Q: What does r2SCAN give for the (013) surface of YMgCo2Ni2 (space group Imm2)?
A: The surface energy σ is 1.77 J m⁻².

Q: What does HSE06 give for Be5Te3Se2 (space group #5)?
A: The calculated band gap E_g is 2.83 eV.